gaseous Y(NCO)3, name: tris(isocyanato)yttrium
functional: ωB97M-V//ωB97X-D3(BJ)
N 2p contribution to the hole orbital after ionisation without geometry relaxation: 62 %
O 2p contribution to the hole orbital after ionisation without geometry relaxation: 34 %
hole-orbital RMS radius (vertical ionisation): 3.3 Å

gaseous PMe2(NiPr2), name: (diisopropylamino)dimethylphosphine
functional: ωB97M-V//ωB97X-D3(BJ)
N 2p contribution to the hole orbital after ionisation without geometry relaxation: 69 %
C 2p contribution to the hole orbital after ionisation without geometry relaxation: 21 %
C 2s contribution to the hole orbital after ionisation without geometry relaxation: 4 %
hole-orbital RMS radius (vertical ionisation): 1.7 Å